formula  symmetry  case  theory  remark  result
Sc2InAlN4  Pmm2  point defect Cd_Al, 1 out of 4  r²SCAN  doubtful: the moment doesn't fit the electron count, so bands are partly filled on this k-mesh  net spin moment of the cell 0.636 μB; largest spin moment on one atom 0.085 μB
InGa2P3  P63mc  neutral point defect V_In, supercell of 36 atoms  r²SCAN  doubtful  net spin moment of the cell 1.02 μB